First-principles data

Within r2SCAN, tetragonal Ta5Cr4Rh in P4/mmm, #123 is found to have a net spin moment (with spin-orbit coupling) of 1.79 μB per formula unit.